Computed values

DFT-r2SCAN predicts that an O atom (bonded to 3 In and 1 Ga; 3.22 Å from the defect) at an O vacancy (charge 0; the missing O was bonded to 3 In and 1 Zn; nearest metals In at 1.7 Å, In at 2.1 Å, Zn at 2.3 Å, In at 2.4 Å and Zn at 3.3 Å) in amorphous phase of In-Ga-Zn-O with 4:1:1 cation stoichiometry (remark: such values missed their lab check; a learned potential made the glass; it may ionize in a larger cell) has a quadrupole coupling C_Q of ¹⁷O of 1.88 MHz and a field-gradient asymmetry η of 0.17.

optB88-vdW//r2SCAN+rVV10 gives the reaction [C5H13O2Si]* + Ru(PhEt)(Et-chd) → [C5H13O2Si]Ru(PhEt)* + Et-chd (Ru(PhEt)(Et-chd) = (1-ethyl-1,4-cyclohexadiene)(ethylbenzene)ruthenium) at a full inhibitor layer of trimethoxy(propyl)silane (bound by Si(nPr)(OMe)3 + H* → SiC5H13O2* + CH4O; 2.8 per nm²), less one molecule per cell, on a-SiO₂ with an OH site density of 4.1 sites/nm² (1.45 nm² cell) (remark: not checked against measurements; from a constrained structure, not a true saddle; one patch of a glass that a learned potential made; the constraint may raise the top; the products lie above the transition state; the slab has a lower form) a transition-state energy (relative to the separated reactants) of 1.72 eV.